Compound, Symmetry, System, Method, Remark, Result, experiment
WNbCrN3, R32, -, SevenNet-l3i5 (machine-learned potential), -, mean atomic volume 10.0 A^3/atom, -
SiC, P3m1, -, DFT-PBEsol, doubtful: it includes the strain energy of another functional's geometry, E − E(P63mc) 1.00 meV per atom, -
β-Pd3Mg, -, -, DFT-PBE, without LO-TO splitting, maximum zone-center phonon frequency (no LO-TO splitting) 246 cm⁻¹, -
Sc2GeSiO7, Cm, -0.8% (001) biaxial strain, DFT-PBE, doubtful: it includes the strain energy of another functional's geometry, strain energy 4.073 meV per atom, -
ZnTe, P6222, -, DFT-PBE, -, D_calc 6.017 g/cm^3; mean nearest-neighbor separation 2.715 angstrom; unit cell dimension a 4.346 angstrom; lattice constant c 9.768 angstrom; mean distance d_avg of the 2 nearest atoms from the Zn site 2.715 angstrom, "ZnTe (sphalerite type, F-43m): density = 5.641 g/cm³ (298 K, X-ray diffraction)"
ordered Sn0.25Ge0.75, Cmcm, -, DFT-r2SCAN, without LO-TO splitting, maximum zone-center phonon frequency (no LO-TO splitting) 268 cm⁻¹, -
LaFeNi4, P-6m2, +1.2% (11-20) biaxial strain, CHGNet 0.3.0 (machine-learned potential), -, strain energy 2.048 meV per atom; mean in-plane normal stress in the tension-positive convention 1.933 GPa, -
NiVAs2, Pmn21, -, DFT-r2SCAN, -, net magnetic moment μ 0.26 μB/atom, -